GeSb2Te4, neutral Te-on-Ge antisite defect (Te_Ge) in a sheet, 28-atom cell | PBEsol | vertical distance between the top and bottom atoms: 11.34 Å | mean outward displacement of first-shell atoms from the defect site: 0.451 Å | greatest distance moved by any host atom: 0.971 Å
AgCuSn (No. 139), (001)-oriented surface, 6.3 Å film | LDA | work function: 4.46 eV